Calculated properties

1. gas-phase reaction B(vinyl)Cl2 → BHCl2 + C2H2: PBE0-D3(BJ) transition-state imaginary wavenumber (magnitude) 398 cm-1, d(C-H) of the breaking bond in the transition state 1.833 Å, d(B-C) of the breaking bond in the transition state 1.717 Å, RTS(B-H) for bond formation 1.224 Å
2. Li/Hf co-substituted wurtzite AlN with cation-site fractions of 8.33% Li and 16.7% Hf, stress-free, one quasi-random Al36Hf8Li4N48 cell, single domain: HSE (remark: not checked against measurements) 33 component of the piezoelectric stress tensor e 2.42 C/m2, 31 component of the piezoelectric stress tensor e -0.61 C/m2, 15 component of the piezoelectric stress tensor e -0.37 C/m2, piezoelectric modulus e31,f of a laterally clamped film -1.88 C/m2
3. decomposition of surface-bound CH3OH to surface-bound CH3 and OH on silicon-terminated NiSi2(111): r²SCAN+rVV10//rev-vdW-DF2 (remark: the same calculation in rev-vdW-DF2 missed its lab check) intrinsic activation energy of the surface step, from the adsorbed reactant 0.83 eV, TS energy vs. gas-phase reactant 0.24 eV
4. reaction HF + SiF2(OH)(CH2SiH3) → SiH3(CH3) + SiF3(OH) in aqueous solution, undissociated molecules at 1 mol/L in pure water, no explicit solvent: ωB97M-V/C-PCM//B3LYP-D4 (remark: checked against only a few measurements) free-energy change ΔG from reactants to products at 25 °C -112.9 kJ mol⁻¹
5. Cl-terminated Si0.5Ge0.5(100)-(2×1) (one Cl per dimer atom), one impact of a neutral 25 eV Ar atom, incident along the normal, aimed at a point 0.1 Å from the highest atom, which is Cl, on a line that passes 0.10 Å from Cl 2.0 Å above the top and 0.75 Å from Ge at the top, slab at 0 K, at the moment of the greatest force on the projectile: r²SCAN molecular dynamics (remark: one trajectory, not a mean) force on the bombarding species 36.7 eV/Å, instantaneous distance of the projectile from the nearest chlorine atom 1.58 Å, projectile position along the inward surface normal, with the highest host atom as zero -3.31 Å, projectile kinetic energy Ek 3.97 eV
6. Si-I, Tc interstitial, charge 0, spin 1/2, about D2d symmetry, nucleus: Si with 4 Si at 2.36 Å, 6.08 Å from the atom with the most spin, mean of 8 alike: DD-PBE0 on HSE06 geometries (remark: sensitive to the k-mesh) atomic spin population (Voronoi partitioning) 0.005 electrons
7. beta-Si3N4 (#176), Mg substituting for Si, charge -1, Cs symmetry, local vibrational mode: the 3rd highest of 3, mostly of atoms other than the defect's Mg, in a phonon gap: r²SCAN (remark: its lab check passed, but had no case like this; may lie within the host's longitudinal optical band) ω_harm 758 cm-1, harmonic vibrational wavenumber after ²⁴Mg → ²⁶Mg substitution of the defect Mg atom 756 cm-1
8. pre-reactive complex for the protonolysis reaction ZnCl2 + H2O2 → Zn(OOH)Cl + HCl in the gas phase, singlet: PBE0-D3(BJ)//ωB97X-D3(BJ) (remark: not checked against measurements) H − H(separated reactants) at 298 K -56.3 kJ mol⁻¹
9. Si3Ge (P-4m2) with C on 6.25% of the Ge sites (7.5×10²⁰ cm⁻³), ordered alloy, periodic array of neutral dopants, at the undoped r2SCAN lattice, no spin-orbit coupling: r²SCAN (remark: the same calculation in HSE06 missed its lab check) theoretical doping-induced band gap change between the host-like band edges 0.033 eV
10. tetragonal (P42/nmc) HfO2 doped with 25 at.% Zr (cation basis), stress-free, one quasi-random Hf24Zr8O64 cell: r²SCAN+rVV10 (remark: this method missed its lab check) ΔE relative to the polar Pca2_1 phase 67.5 meV per formula unit
11. surface obtained by adsorbing 6.0 HBr per nm² on bare a-InGaZnO4, removal of one surface atom as GaBr3(g), 1.16 nm² cell: HSE06//r²SCAN+rVV10 (remark: not checked against measurements; a rebuilt layer, which a real surface needn't reach; an upper bound; one patch of a glass that a learned potential made) energy required for removal at the least strongly held site found, any ligands being taken from the surface 2.66 eV
12. gas-phase dissociative electron attachment e⁻ + MoMe → Mo⁻ + CH3: PBE0-D3(BJ)//ωB97X-D3(BJ) (remark: not checked against measurements) reaction threshold energy from thermochemistry at 0 K 1.70 eV